Computed values

C6Fe2Y (P-31m, No. 162); PBEsol+DMFT; mass enhancement m*/m 1.558
Cr3N4Ta4W (Amm2, No. 38); PBEsol+DMFT (remark: doubtful: differences from other cells or methods may come from unequal k-meshes, smearings or other settings); mass enhancement m*/m 1.145
NbWMoS6 (P3m1), -3% uniaxial strain along [11-20]; PBEsol+DMFT (remark: doubtful: differences from other cells or methods may come from unequal k-meshes, smearings or other settings); mass enhancement m*/m 1.105
BLuPd3 (Pm-3m, No. 221); PBEsol+DMFT; mass enhancement m*/m 1.018
Pd13Ti3 (P-6m2, No. 187), on the lattice of Ti3Ni13; PBEsol+DMFT (remark: doubtful: differences from other cells or methods may come from unequal k-meshes, smearings or other settings); mass enhancement m*/m 1.042
Ni4Se (I-42m, No. 121), on the lattice of Pd4Se; PBEsol+DMFT (remark: doubtful: a control may not isolate what it is meant to, or may not be quite as described); mass enhancement m*/m 3.119
Ca2Ni2O5 (P4/mmm, No. 123), +2.4% biaxial strain in the (110) plane; PBEsol+DMFT (remark: doubtful: differences from other cells or methods may come from unequal k-meshes, smearings or other settings); mass enhancement m*/m 3.047